{"formula": "K1 Na2 P1", "sg": "Pmmn", "xc": "vdW-DF3-opt2", "remark": "doubtful: it includes the strain energy of another functional's geometry", "formation energy [eV/atom]": -0.33}
{"formula": "Bi5 S4 Sb1 Te5", "sg": "P3m1", "xc": "r2SCAN+D3(BJ)", "formation energy [eV/atom]": -0.31}
{"formula": "Cu1 Nb1 Ru2 Ta2", "sg": "P4mm", "xc": "DFT (LDA)", "remark": "doubtful: it includes the strain energy of another functional's geometry", "formation energy [eV/atom]": -0.09}
{"formula": "Hf1 Nb5 Ta4", "sg": "P4/mmm", "xc": "DFT-r2SCAN", "formation energy [eV/atom]": 0.03}
{"formula": "Br3 Cs1 Cu1", "sg": "I4/mmm", "xc": "DFT-r2SCAN", "formation energy [eV/atom]": -1.22}
{"formula": "Ag4 Sn1", "sg": "I4/m", "xc": "r2SCAN+D3(BJ)+SOC", "remark": "doubtful: it includes the strain energy of another functional's geometry", "formation energy [eV/atom]": 0.02}
{"formula": "Cd2 Hg1 Pb1 Se4", "sg": "I-42m", "xc": "SOGGA", "formation energy [eV/atom]": -0.33}
{"formula": "Si3 Sr2", "sg": "Cmcm", "xc": "DFT-r2SCAN", "formation energy [eV/atom]": -0.45}
{"formula": "Ag4AlGa", "sg": "Pmc21", "xc": "WC", "remark": "doubtful: it includes the strain energy of another functional's geometry", "formation energy [eV/atom]": -0.07}
{"formula": "Co1 Ni5 Pd2", "sg": "R3m", "xc": "DFT-PBEsol", "formation energy [eV/atom]": 0.08}
{"formula": "C2 Hf4 N3 Zr1", "sg": "C2/m", "xc": "DFT-PBEsol", "formation energy [eV/atom]": -1.58}
{"formula": "Be1 Cd1 P4 Si2", "sg": "I-4", "xc": "PBEsol+D3", "formation energy [eV/atom]": -0.29}